First-principles data

tetragonal YTOS (I4/mmm, #139), p-type conduction
functional: r2SCAN + SOC
remark: The undoped crystal's own electrons and holes change the coefficient by 10 μV/K or more up to 10¹⁸ per cm³ at 900 K, and the second set's often at heavier doping and lower temperature too. Those values hang on the gap, and on giving electrons and holes the same relaxation time. r2SCAN usually makes a gap too narrow. HSE06 gives these bands a gap of 1.91 eV
thermoelectric power (TEP) at 600 K with doping of 1e+18 per cubic centimetre: 632 uV/K
thermoelectric power (TEP) at 600 K with doping of 1e+19 per cubic centimetre: 435 uV/K
thermoelectric power (TEP) at 600 K with doping of 1e+20 per cubic centimetre: 248 uV/K
thermoelectric power (TEP) at 600 K with doping of 1e+21 per cubic centimetre: 126 uV/K

wurtsalt ZnZrN₂, electron carriers
functional: HSE06 + SOC
thermoelectric power (TEP) at 600 K with doping of 1e+18 per cubic centimetre: -806 uV/K
thermoelectric power (TEP) at 600 K with doping of 1e+19 per cubic centimetre: -608 uV/K
thermoelectric power (TEP) at 600 K with doping of 1e+20 per cubic centimetre: -409 uV/K
thermoelectric power (TEP) at 600 K with doping of 1e+21 per cubic centimetre: -211 uV/K

BiGaO3 (P4mm), electrons
functional: r2SCAN + SOC
thermoelectric power (TEP) at 600 K with doping of 1e+18 per cubic centimetre: -467 uV/K
thermoelectric power (TEP) at 600 K with doping of 1e+19 per cubic centimetre: -272 uV/K
thermoelectric power (TEP) at 600 K with doping of 1e+20 per cubic centimetre: -106 uV/K

orthorhombic P10 Zn7 (Fdd2, #43), p-type conduction
functional: r2SCAN + SOC
thermoelectric power (TEP) at 600 K with doping of 1e+18 per cubic centimetre: 683 uV/K
thermoelectric power (TEP) at 600 K with doping of 1e+19 per cubic centimetre: 485 uV/K
thermoelectric power (TEP) at 600 K with doping of 1e+20 per cubic centimetre: 292 uV/K
thermoelectric power (TEP) at 600 K with doping of 1e+21 per cubic centimetre: 124 uV/K

marcasite-type osmium ditelluride, p-type conduction
functional: HSE06 + SOC
thermoelectric power (TEP) at 600 K with doping of 1e+18 per cubic centimetre: 562 uV/K
thermoelectric power (TEP) at 600 K with doping of 1e+19 per cubic centimetre: 366 uV/K
thermoelectric power (TEP) at 600 K with doping of 1e+20 per cubic centimetre: 192 uV/K
thermoelectric power (TEP) at 600 K with doping of 1e+21 per cubic centimetre: 100 uV/K

tetragonal As1 O1 Y1 Zn1 (P4/nmm, #129), electron carriers
functional: r2SCAN + SOC
thermoelectric power (TEP) at 600 K with doping of 1e+18 per cubic centimetre: -714 uV/K
thermoelectric power (TEP) at 600 K with doping of 1e+19 per cubic centimetre: -516 uV/K
thermoelectric power (TEP) at 600 K with doping of 1e+20 per cubic centimetre: -321 uV/K
thermoelectric power (TEP) at 600 K with doping of 1e+21 per cubic centimetre: -148 uV/K

orthorhombic N6 W1 Zr3 (Cmc2₁, #36), electron carriers
functional: r2SCAN + SOC
thermoelectric power (TEP) at 600 K with doping of 1e+18 per cubic centimetre: -669 uV/K
thermoelectric power (TEP) at 600 K with doping of 1e+19 per cubic centimetre: -471 uV/K
thermoelectric power (TEP) at 600 K with doping of 1e+20 per cubic centimetre: -278 uV/K
thermoelectric power (TEP) at 600 K with doping of 1e+21 per cubic centimetre: -115 uV/K

C16H20FeN14S2 (P-1), electrons
functional: HSE06 + SOC
remark: The electrons are so heavy that they may hop rather than move in bands, which the calculation assumes
thermoelectric power (TEP) at 600 K with doping of 1e+18 per cubic centimetre: -748 uV/K
thermoelectric power (TEP) at 600 K with doping of 1e+19 per cubic centimetre: -549 uV/K
thermoelectric power (TEP) at 600 K with doping of 1e+20 per cubic centimetre: -350 uV/K
thermoelectric power (TEP) at 600 K with doping of 1e+21 per cubic centimetre: -146 uV/K

Sr2Cu2ZnO2Se2 (I4/mmm), electrons
functional: r2SCAN + SOC
thermoelectric power (TEP) at 600 K with doping of 1e+18 per cubic centimetre: -369 uV/K
thermoelectric power (TEP) at 600 K with doping of 1e+19 per cubic centimetre: -183 uV/K
thermoelectric power (TEP) at 600 K with doping of 1e+20 per cubic centimetre: -59 uV/K

monoclinic Ag2 Ba2 Hf1 Se5 (C2/m, #12), electron carriers
functional: HSE06 + SOC
thermoelectric power (TEP) at 600 K with doping of 1e+18 per cubic centimetre: -538 uV/K
thermoelectric power (TEP) at 600 K with doping of 1e+19 per cubic centimetre: -341 uV/K
thermoelectric power (TEP) at 600 K with doping of 1e+20 per cubic centimetre: -159 uV/K
thermoelectric power (TEP) at 600 K with doping of 1e+21 per cubic centimetre: -31 uV/K

monoclinic O20 Sn1 Ti9 (C2/m, #12), p-type conduction
functional: r2SCAN + SOC
thermoelectric power (TEP) at 600 K with doping of 1e+18 per cubic centimetre: 665 uV/K
thermoelectric power (TEP) at 600 K with doping of 1e+19 per cubic centimetre: 467 uV/K
thermoelectric power (TEP) at 600 K with doping of 1e+20 per cubic centimetre: 271 uV/K
thermoelectric power (TEP) at 600 K with doping of 1e+21 per cubic centimetre: 95 uV/K

orthorhombic Ni1 Si1 Te1 (Pca2₁, #29), electron carriers
functional: r2SCAN + SOC
remark: The undoped crystal's own electrons and holes change the coefficient by 10 μV/K or more up to 10²⁰ per cm³ at 300 K, up to 10²¹ at 600 K and up to 10²¹ at 900 K, and the second set's often at heavier doping and lower temperature too. Those values, of which some even have their sign reversed, hang on the overlap, and on giving electrons and holes the same relaxation time. r2SCAN can close a real gap. HSE06 gives these bands no gap
thermoelectric power (TEP) at 600 K with doping of 1e+18 per cubic centimetre: 65 uV/K
thermoelectric power (TEP) at 600 K with doping of 1e+19 per cubic centimetre: 64 uV/K
thermoelectric power (TEP) at 600 K with doping of 1e+20 per cubic centimetre: 58 uV/K
thermoelectric power (TEP) at 600 K with doping of 1e+21 per cubic centimetre: -39 uV/K

orthorhombic potassium yttrium pentafluoride (Pnma, #62), p-type conduction
functional: HSE06 + SOC
remark: The holes are so heavy that they may hop rather than move in bands, which the calculation assumes
thermoelectric power (TEP) at 600 K with doping of 1e+18 per cubic centimetre: 835 uV/K
thermoelectric power (TEP) at 600 K with doping of 1e+19 per cubic centimetre: 637 uV/K
thermoelectric power (TEP) at 600 K with doping of 1e+20 per cubic centimetre: 438 uV/K
thermoelectric power (TEP) at 600 K with doping of 1e+21 per cubic centimetre: 239 uV/K

monoclinic F8 Ge3 (P2₁/c, #14), p-type conduction
functional: HSE06 + SOC
thermoelectric power (TEP) at 600 K with doping of 1e+18 per cubic centimetre: 740 uV/K
thermoelectric power (TEP) at 600 K with doping of 1e+19 per cubic centimetre: 541 uV/K
thermoelectric power (TEP) at 600 K with doping of 1e+20 per cubic centimetre: 344 uV/K
thermoelectric power (TEP) at 600 K with doping of 1e+21 per cubic centimetre: 156 uV/K

tetragonal Ge2 Mg1 Y2 (P4/mbm, #127), electron carriers
functional: r2SCAN + SOC
remark: The undoped crystal's own electrons and holes change the coefficient by 10 μV/K or more up to 10²¹ per cm³ at 300 K, up to 10²¹ at 600 K and up to 10²¹ at 900 K, and the second set's often at heavier doping and lower temperature too. Those values, of which some even have their sign reversed, hang on the overlap, and on giving electrons and holes the same relaxation time. r2SCAN can close a real gap. HSE06 gives these bands no gap
thermoelectric power (TEP) at 600 K with doping of 1e+18 per cubic centimetre: 4 uV/K
thermoelectric power (TEP) at 600 K with doping of 1e+19 per cubic centimetre: 4 uV/K
thermoelectric power (TEP) at 600 K with doping of 1e+20 per cubic centimetre: 5 uV/K
thermoelectric power (TEP) at 600 K with doping of 1e+21 per cubic centimetre: 6 uV/K

rhombohedral Mg3 Mo1 O6 (R3, #146), electron carriers
functional: HSE06 + SOC
thermoelectric power (TEP) at 600 K with doping of 1e+18 per cubic centimetre: -805 uV/K
thermoelectric power (TEP) at 600 K with doping of 1e+19 per cubic centimetre: -607 uV/K
thermoelectric power (TEP) at 600 K with doping of 1e+20 per cubic centimetre: -408 uV/K
thermoelectric power (TEP) at 600 K with doping of 1e+21 per cubic centimetre: -214 uV/K